DFT results

## reaction of HF with Sc(OH)₂(H₂O)–OSc(OH)₂(H₂O) (model compound for Sc₂O₃) that cleaves the Sc–O linkage in aqueous solution, 3 further explicit waters, etchant at 1 mol/L, a path on which the metal first binds the new group
LC-ωPBE-D3(BJ)/SMD//B3LYP-D4 results
remark: this method missed its lab check; includes the metal's uptake of water; the metal may hold too few waters; forms with a further bridge, which can be much lower, were left out
Gibbs free energy of the reactant complex relative to the separated reactants at 25 °C: -67.6 kJ mol⁻¹
activation free energy from the separated reactants to the first transition state (Sc–F bond formation) at 25 °C: -36.8 kJ mol⁻¹
ΔG for forming the first intermediate, with the bond unbroken and a new non-water ligand on the metal, from the separate reactants at 25 °C: -111.0 kJ mol⁻¹
relative Gibbs energy of TS2 (2 H transfers, 25 °C, separated reactants = 0): -71.5 kJ mol⁻¹
relative Gibbs energy ΔG of INT2 (bond uncleaved, incoming non-water group bound to the metal, 25 °C, separated reactants as zero): -72.1 kJ mol⁻¹
free energy of the third transition state (Sc-O bond breaking) with respect to the isolated reactants at 25 °C: -58.2 kJ mol⁻¹

## SiH2(NHtBu)2 adsorbed on Si0.5Ge0.5(100)-(2×1), with one Cl on each dimer atom, coverage 0.41 per nm², intact
ωB97M-V//r²SCAN+rVV10 results
remark: not checked against measurements; one random arrangement of the alloy
E_slab+ads − E_slab − E_ads,free: -0.56 eV